{"compound": "LiSn4Se8", "space_group": "#216", "method": "r2SCAN", "mean atomic volume [Å³ per atom]": 26.2}
{"compound": "MnGa4(110) surface", "space_group": "#229", "method": "r2SCAN", "WF [eV]": 3.90}
{"compound": "LaLuO3", "space_group": "#148", "system": "site: La1", "method": "r2SCAN+U ΔSCF, scaled to measurement", "predicted lowest Ce³⁺ 4f → 5d excitation energy [eV]": 1.28}
{"compound": "NaDyTi2O6(210) surface", "space_group": "#31", "method": "r2SCAN", "γ_surf [J/m^2]": 1.19}
{"compound": "Na2Ta3N4", "space_group": "#164", "method": "r2SCAN+rVV10", "total magnetic moment per atom [Bohr magnetons per atom]": 0.00}
{"compound": "KMn2F5", "space_group": "#65", "method": "r2SCAN+U", "bulk modulus [GPa]": 67}
{"compound": "alpha-Sr2VO4", "space_group": "I4/mmm", "method": "r2SCAN", "remark": "the magnetic order is undecided", "largest atomic magnetic moment [μ_B]": 0.79, "μ0M [T]": 0.13, "absolute value of the spin polarization at EF [%]": 99, "lowest energy among non-FM spin configurations, referenced to FM [meV per magnetic atom]": -0.1}
{"compound": "Zn3Ga4N6", "space_group": "P63mc", "method": "r2SCAN", "mean atomic volume [Å³ per atom]": 11.5}
{"compound": "BaBe2N2", "space_group": "#140", "method": "r2SCAN", "bulk modulus [GPa]": 105}
{"compound": "CaCu6O8", "space_group": "#225", "method": "r2SCAN", "modulus of rigidity (G) [GPa]": 45, "Young's modulus E [GPa]": 123}
{"compound": "LiNi8Ga3O16", "space_group": "Pm", "method": "r2SCAN", "total magnetic moment per atom [Bohr magnetons per atom]": 0.21}
{"compound": "Zr2Se", "space_group": "#58", "method": "r2SCAN+rVV10", "D_calc [g/cm3]": 7.21, "formation energy with respect to competing phases [meV atom⁻¹]": -16, "cohesion energy [eV atom⁻¹]": 5.98, "density of states at the Fermi energy [per eV per atom]": 0.59}
{"compound": "La2Cu2O5", "space_group": "Pbam", "method": "r2SCAN+U", "D_calc [g/cm3]": 7.17, "formation energy with respect to competing phases [meV atom⁻¹]": 18}
{"compound": "monoclinic InGaO3(100) surface", "space_group": "#12", "method": "r2SCAN", "VBM depth below vacuum [eV]": 6.93}
{"compound": "Co2AlB2(010) surface", "space_group": "#65", "method": "RPBE", "RPBE ΔE_ads(*H) [eV]": -0.13, "RPBE ΔE_ads(*N) [eV]": -0.62, "RPBE adsorption energy difference E_ads(H) − E_ads(N) [eV]": 0.49}
{"compound": "Sc4Hf2C4NBr", "space_group": "#164", "method": "r2SCAN", "area fraction of the dominant facet family in the Wulff shape [%]": 67, "crystal elongation from the Wulff construction": 1, "sphericity Ψ of the equilibrium particle shape": 0.64, "5 nm particle formation energy [eV atom⁻¹]": -1.036}
{"compound": "Li2NiZnSb2", "space_group": "#122", "method": "r2SCAN", "bulk modulus [GPa]": 63}
{"compound": "Ca3CdO4", "space_group": "P-3m1", "method": "r2SCAN+rVV10", "formation enthalpy [eV atom⁻¹]": -2.79}
{"compound": "Ca15Sn(CN2)16", "space_group": "#166", "method": "B3LYP", "formation enthalpy [eV atom⁻¹]": -0.91}
{"compound": "Sn3WSe5", "space_group": "#7", "method": "HSE06+D3", "formation enthalpy [eV atom⁻¹]": -0.51}
{"compound": "PtTiS4(001) surface", "space_group": "#91", "method": "r2SCAN+rVV10", "γ_surf [J/m^2]": 0.74}
{"compound": "alpha-BaZr(PO4)2", "method": "r2SCAN", "theoretical band gap [eV]": 4.97}
{"compound": "CuMgZn10S11Cl", "space_group": "#26", "method": "r2SCAN+rVV10", "total magnetic moment per atom [Bohr magnetons per atom]": 0.00}
{"compound": "Sc4Ir3Hg2", "space_group": "#139", "method": "r2SCAN", "modulus of rigidity (G) [GPa]": 49, "Young's modulus E [GPa]": 129}